Simulation summary

At the r2SCAN level, the neutral v_{N} defect (site 4 of 4) in Hf3N8Si3 (C2, no. 5) (simulation box of 28 atoms) (remark: doubtful: the result may have an error that comes from the set-up or the analysis) shows a mean radial displacement of the defect's first coordination shell (positive outward) of -0.098 Å.
At the r2SCAN level, the neutral v_{Hf} defect (site 2 of 2) in Hf3N4Ti (P4/mmm, no. 123) (simulation box of 32 atoms) shows a mean radial displacement of the defect's first coordination shell (positive outward) of 0.081 Å and a max. displacement of host atoms of 0.105 Å.
According to r2SCAN, the neutral v_{C} defect (site 2 of 3) in C8Ta5Ti3 (C2/m, no. 12) (simulation box of 32 atoms) has a mean radial displacement of the defect's first coordination shell (positive outward) of 0.092 Å and a max. displacement of host atoms of 0.118 Å.
At the r2SCAN level, the neutral In_{S} defect (site 2 of 2) in InS4Sc6 (P21/m, no. 11) (simulation box of 44 atoms) shows a mean radial displacement of the defect's first coordination shell (positive outward) of 0.140 Å and a max. displacement of host atoms of 0.204 Å.